{"formula": "RhRe6B", "sg": "P-6m2", "xc": "r²SCAN", "volume [Å³ per atom]": 13.5}